r2SCAN meta-GGA predicts that Zr2Zn3Ga3 (space group Pmmm) has a V_zz(Zr) of -0.45 ×10²¹ V/m², a quadrupole asymmetry parameter for zirconium of 0.73, a size of the Zr NMR quadrupolar coupling C_Q of 1.91 MHz and a maximum zirconium nuclear quadrupole resonance (NQR) frequency of 0.528 MHz. r2SCAN meta-GGA predicts that In2Mo15Se19 (space group R-3c, rhombohedral) has a V_zz(In) of 2.07 ×10²¹ V/m², a quadrupole asymmetry parameter for indium of 0.00, a size of the In NMR quadrupolar coupling C_Q of 38.7 MHz and a maximum indium nuclear quadrupole resonance (NQR) frequency of 6.45 MHz. r2SCAN+rVV10 predicts that CsK2VSe4 (space group I-42m, tetragonal) has a V_zz(Se) of 5.18 ×10²¹ V/m² and a quadrupole asymmetry parameter for selenium of 0.90. r2SCAN+rVV10 predicts that Cs2Rb3CuSb2 (space group R-3m, rhombohedral) has a V_zz(Cs) of 6.93 ×10²¹ V/m², a quadrupole asymmetry parameter for cesium of 0.00, a size of the Cs NMR quadrupolar coupling C_Q of 0.575 MHz, a maximum cesium nuclear quadrupole resonance (NQR) frequency of 0.123 MHz, a V_zz(Cu) of -8.93 ×10²¹ V/m² and a quadrupole asymmetry parameter for copper of 0.00. r2SCAN+rVV10 predicts that C17H16N2O (space group P1, triclinic) has a V_zz(O) of -16.5 ×10²¹ V/m², a quadrupole asymmetry parameter for oxygen of 0.90, a size of the O NMR quadrupolar coupling C_Q of 10.2 MHz and a maximum oxygen nuclear quadrupole resonance (NQR) frequency of 2.75 MHz. r2SCAN meta-GGA gives BaAgZnIn2 (space group Imm2, orthorhombic) a V_zz(Zn) of 2.57 ×10²¹ V/m², a quadrupole asymmetry parameter for zinc of 0.86, a size of the Zn NMR quadrupolar coupling C_Q of 7.59 MHz and a maximum zinc nuclear quadrupole resonance (NQR) frequency of 2.05 MHz. r2SCAN meta-GGA predicts that La2YCu2Al7 (space group R-3m, rhombohedral) has a V_zz(La) of -4.70 ×10²¹ V/m², a quadrupole asymmetry parameter for lanthanum of 0.00, a size of the La NMR quadrupolar coupling C_Q of 23.4 MHz, a maximum lanthanum nuclear quadrupole resonance (NQR) frequency of 5.02 MHz, a V_zz(Y) of 2.69 ×10²¹ V/m² and a quadrupole asymmetry parameter for yttrium of 0.00. r2SCAN meta-GGA gives MgCu2P2 (space group P-3m1, trigonal) a V_zz(Mg) of -0.06 ×10²¹ V/m², a quadrupole asymmetry parameter for magnesium of 0.00, a size of the Mg NMR quadrupolar coupling C_Q of 0.303 MHz, a maximum magnesium nuclear quadrupole resonance (NQR) frequency of 0.091 MHz, a V_zz(Cu) of 0.47 ×10²¹ V/m² and a quadrupole asymmetry parameter for copper of 0.00.